Simulation summary

## La2PdSi3 in Pmm2, (001) biaxial strain, ε = +2%
optB88-vdW results
electronic density of states near the Fermi level (within about 0.2 eV): 0.449 states/eV per atom

## AgAuLa2 in R3m
DFT (LDA) results
electronic density of states near the Fermi level (within about 0.2 eV): 1.327 states/eV per atom
average v_F: 1.801 10⁵ m/s